Computed values

When a surface Al atom (bonded to 3 N, and to Cl of the adsorbate; 1.5 Å below the adsorbate-free surface's top heavy atom) beside reacted SiH2Cl2 (split into ClFH2Si (with F from the slab, with no bond to the surface) and Cl (on Al)) on AlN(10-10), with one F on each top Al and one H on each top N (coverage 1.08 per nm²) is calculated with PBEsol ΔSCF on r2SCAN+rVV10 geometries (remark: its lab check passed, but had no case like this; other products may be lower), the binding energy offset of the aluminum 2p3/2 photoemission peak from the substrate's own peak is 0.34 eV.